At the one-shot HSE06 on r2SCAN+rVV10 orbitals and geometries level, a free-standing (101) film of 5 cation layers cut from tetragonal (P42/nmc) Hf0.5Zr0.5O2 (indexed on a 3.6 × 3.6 × 5.2 Å cell, Hf and Zr in alternate planes, with 1 H2O taken up on each face per 45 Å² cell) (remark: the same calculation in r2SCAN+rVV10 missed its lab check; the bare film is only metastable) shows a ΔE per adsorbed H2O with respect to the clean film (negative when adsorption is favored) of -1.614 eV.

According to r2SCAN on r2SCAN+rVV10 geometries, a substrate-free HfO2 film 8 cation layers thick, cut parallel to the (110) plane of the tetragonal P42/nmc crystal (planes indexed using lattice constants 3.6, 3.6, 5.2 Å, after adsorption of 2 H2O on each face of the 26 Å² cell) (remark: the same calculation in r2SCAN+rVV10 missed its lab check; the bare film is only metastable; it may have no barrier to the lower form; only metastable) has a ΔE per adsorbed H2O with respect to the clean film (negative when adsorption is favored) of -1.731 eV.

At the PBEsol on r2SCAN+rVV10 geometries level, a freestanding ZrO2 membrane with (011) faces and 8 cation layers, derived from the polar oIII polymorph (Pca2_1) ([001] polar axis, 1×2 in-plane cell, 3 F⁻ per 76 Å² cell added to the positive side, each paired with one F replacing O on the negative side) (remark: not checked against measurements; includes the effect of the field from its faces' net charge; the bare film is only metastable; it may have no barrier to the lower form; only metastable) shows a total-energy change from the pristine slab per charge pair introduced at the surfaces, with HF as reactant and H2O as product (negative = exothermic) of -3.002 eV.